| compound | system | method | remark | result |
|---|---|---|---|---|
| near-interface Si dangling bond with two Si and one Ge back-bonds in the HfO2/SiO2/Si-strained Si0.75Ge0.25(001) stack | 0.4 Å into the Si0.75Ge0.25 from interface 1, the upper (001) face of Si0.75Ge0.25 against SiO2, total charge 0, reaction: Si-H → H in one of that atom's back bonds | r²SCAN | one path at one site in one model; the same calculation in HSE06 missed its lab check | forward barrier 1.61 eV; reverse barrier 0.27 eV; reaction energy (final less initial state) 1.35 eV |
| a-InGaZnO4 | Zn atom (bonded to 4 O; 3.32 Å from the defect) at an O vacancy holding one H (charge +1; as H on metal; the missing O was bonded to 1 In and 3 Zn; nearest metals Zn at 1.9 Å, Zn at 2.0 Å, In at 2.0 Å, Zn at 2.8 Å and Zn at 3.3 Å) | r²SCAN | not checked against measurements; a learned potential made the glass; includes a lasting rearrangement of the glass; without the cell's charged background, about 0.2 eV higher per unit of positive charge; with the core hole its sign may differ | initial-state Zn 1s binding-energy shift (relative to its element's mean in the defect-free film) -0.01 eV; initial-state Zn 1s binding-energy shift (relative to the same atom without the defect) -0.03 eV |